Calculated properties

Calculations on Hf₃TaC₂N₂ (P4/mmm) with PET-OMat-S (machine-learned potential) yield a bulk modulus of 264 GPa.
Calculations on MgCd₃SeTe₃ (Amm2) with DFT-LDA yield a bulk modulus of 46 GPa.
With r2SCAN meta-GGA, we obtain for CdY₃N (Pm3̄m) a bulk modulus of 86 GPa.
Calculations on Li2Ga2SeSTe2 (P1) with DFT (PBEsol) yield a bulk modulus of 35 GPa.
With DFT (PBEsol), we obtain for SrLaAg₂Si₂ (P3̄m1) a bulk modulus of 67 GPa.
Calculations on BaCa₂MgO (P4/mmm) with WC yield a bulk modulus of 40 GPa.
With WC, we obtain for CaAuZn₃ (I4mm) a bulk modulus of 77 GPa.
With PET-MAD-S 1.6 (machine-learned potential), we obtain for Mg₃ZnAg₂ (P4/mmm) a bulk modulus of 62 GPa.
Calculations on CsK₂LaI₆ (R3) with DFT-LDA yield a bulk modulus of 10 GPa.
Calculations on KNaIn₂I₃Br (Pm) with DFT (PBEsol) yield a bulk modulus of 15 GPa.
Calculations on Ti₂TaAlC₂ (P3m1) with MACE-MPA-0 (machine-learned potential) yield a bulk modulus of 172 GPa.
With r2SCAN meta-GGA, we obtain for Sc₄PS₃ (Pm3̄m) a bulk modulus of 106 GPa.
Calculations on Cs₄MoWO₄S₄ (C2) with SevenNet-l3i5 (machine-learned potential) yield a bulk modulus of 10 GPa.
Calculations on Hf₂ZrZn₃Al₆ (C2/m) with DFT (PBEsol) yield a bulk modulus of 114 GPa.
Calculations on Ca6MgCd3InGa (I4mm) with SevenNet-l3i5 (machine-learned potential) yield a bulk modulus of 31 GPa.
Calculations on Bi₂S₂Se (Immm) with PET-OMAD-S (machine-learned potential) yield a bulk modulus of 41 GPa.
With DFT (PBEsol), we obtain for Nb₃WMo₆ (Amm2) (remark: doubtful: it relaxed to a cell whose proportions differ from the given one's by over 8%) a bulk modulus of 256 GPa.
With HSE06 hybrid DFT, we obtain for ZnPtAs (F4̄3m) a bulk modulus of 131 GPa.
Calculations on LaSnSbO₆ (P312) with DFT (PBEsol) yield a bulk modulus of 136 GPa.
Calculations on K₂GaYO₄ (P2/m) with MACE-MPA-0 (machine-learned potential) yield a bulk modulus of 83 GPa.
With PET-OMAD-S (machine-learned potential), we obtain for Ca₂PdSi (Amm2) a bulk modulus of 49 GPa.
Calculations on Ti₂CoAl₃ (P4/mmm) with DFT (PBEsol) yield a bulk modulus of 136 GPa.
With DFT (PBEsol), we obtain for Lu₄InGaN₆ (P2/m) a bulk modulus of 187 GPa.
Calculations on CaMgIn₂I₆ (Pm) with rVV10 yield a bulk modulus of 18 GPa.
With PET-OMat-S (machine-learned potential), we obtain for Sc₃In₂GaN₆ (P3m1) a bulk modulus of 132 GPa.
Calculations on half-Heusler HfRhBi with DFT (PBEsol) yield a bulk modulus of 140 GPa.
With MACE-MPA-0 (machine-learned potential), we obtain for In₃GaS₆ (R3) a bulk modulus of 77 GPa.
Calculations on TiMnRhGe (F4̄3m) with HSE06 hybrid DFT yield a bulk modulus of 227 GPa.
With DFT (PBEsol), we obtain for In2ScTi5Ag4 (I4/mmm) a bulk modulus of 112 GPa.
With B3LYP, we obtain for RbNaCdO₂ (C2/m) a bulk modulus of 37 GPa.
Calculations on CoPt₂Pd (P4/mmm) with PET-OMat-S (machine-learned potential) yield a bulk modulus of 191 GPa.
With MACE-MPA-0 (machine-learned potential), we obtain for Ba₂BiNbO₆ (C2/m) a bulk modulus of 126 GPa.